{"formula": "amorphous InGaZnO₄ (a-InGaZnO₄)", "case": "O atom (bonded to 2 In, 1 Ga and 1 Zn at 1.85 to 2.43 Å), no defects, quench #6", "xc": "LAK on r2SCAN geometries", "remark": "such values missed their lab check; a learned potential made the glass", "¹⁷O quadrupolar coupling constant C_Q [MHz]": 2.60}